With r2SCAN ΔSCF on r2SCAN+rVV10 geometries, we obtain for a Cl atom (bonded to 3 F, and to N of the surface) of intact adsorbed ClF3 on NH$_{2}$- and NH-covered beta-phase Si$_{3}$N$_{4}$(0001) (6.0 and 6.0 per nm², respectively) (coverage 0.67 per nm²) (remark: not checked against measurements; at best metastable, as a reacted form is lower) a Cl 2p3/2 BE shift, initial-state part (reference: Cl bonded to 3 F in gas-phase ClF$_{3}$) of -2.98 eV.